When (3-aminopropyl)triethoxysilane adsorbed on bare RuO2(110) (coverage 0.85 per nm², intact) is calculated with rev-vdW-DF2 (remark: at best metastable, as a reacted form is lower in r2SCAN+rVV10), the d_min(N_ads-Ru_surf) is 2.16 angstrom.
When NH3 adsorbed on the Ru(0001) surface precovered with 7.9 × 10^14 O atoms/cm² (1.02 nm² cell) is calculated with rev-vdW-DF2, the d_min(N–Ru), adsorbate N to surface Ru is 2.19 angstrom and the adsorbate N–H bond length is 1.03 angstrom.
When SiMe2(NMe2)2 adsorbed on bare RuAl(110) (coverage 1.00 per nm², intact) is calculated with rev-vdW-DF2, the d_min(N_ads-Ru_surf) is 2.36 angstrom.